{"formula": "Ti5TaIn2", "sg": "I4/mmm", "xc": "r²SCAN", "average volume per atom [Å³/atom]": 18.3}
{"formula": "La7Ir4Pd", "sg": "Cm", "xc": "r²SCAN", "average net Bader charge per La atom [e]": 1.31, "average net Bader charge per Ir atom [e]": -1.93, "average net Bader charge per Pd atom [e]": -1.47}
{"formula": "MgPtAg2", "sg": "P4/mmm", "xc": "r²SCAN", "ε″ (interband, 3 eV)": 9.6, "ε″ (interband, 5 eV)": 4.4}
{"formula": "C20H24N6NiO4", "sg": "P-1, triclinic", "xc": "HSE", "calculated min. direct gap [eV]": 2.94, "calculated Eg (with SOC) [eV]": 2.91}
{"formula": "Ca2LaScSe4", "sg": "P2/m, monoclinic", "xc": "r2SCAN+rVV10", "ωp [eV]": 3.59, "RMS Fermi velocity [×10⁵ m/s]": 5.09, "ρ·λ [×10⁻¹⁶ Ω m²]": 20.6, "ωp,min [eV]": 2.99, "maximum plasma frequency [eV]": 3.95, "resistivity–mean free path product along the best axis [×10⁻¹⁶ Ω m²]": 17.3}
{"formula": "C7H7BrO", "sg": "P21, monoclinic", "xc": "r2SCAN+rVV10", "H–O nearest-neighbor distance [angstrom]": 0.99, "C–H nearest-neighbor distance [angstrom]": 1.08, "shortest C–C bond length [angstrom]": 1.39, "C–Br nearest-neighbor distance [angstrom]": 1.90}
{"formula": "CsCuGaF6", "sg": "Imma, orthorhombic", "xc": "r²SCAN", "density-of-states mass of conduction electrons [m_e]": 10, "conduction band effective density of states Nc at 300 K [per cm³]": 8.4e+20, "splitting between the lowest CB and the next like-spin CB [eV]": 2.98, "effective mass (holes) [m_e]": 24, "valence band DOS mass [m_e]": 13, "VB effective density of states at 300 K [per cm³]": 1.1e+21}
{"formula": "C17H11LaO11", "sg": "P-1, triclinic", "xc": "r2SCAN+SOC", "magnitude of the valence-band spin splitting [meV]": 0.00, "linear spin-splitting coefficient for holes [eV Å]": 0.00, "magnitude of the conduction-band spin splitting [meV]": 0.00, "spin-splitting coefficient α for conduction electrons [eV Å]": 0.00}
{"formula": "Bi6ZrO12", "sg": "R-3, rhombohedral", "xc": "HSE", "calculated Eg (one spin channel) [eV]": 4.13}
{"formula": "Mn2(SO4)3", "sg": "P21/c", "xc": "r2SCAN+U", "bulk modulus B0 [GPa]": 58}
{"formula": "SrCeInBr6", "sg": "P-31c", "xc": "r2SCAN+U", "magnetisation μ0M [T]": 0.032}
{"formula": "Ba8RhAu3", "sg": "C222, orthorhombic", "xc": "r²SCAN", "density of electronic states at εF [per eV per atom]": 0.55}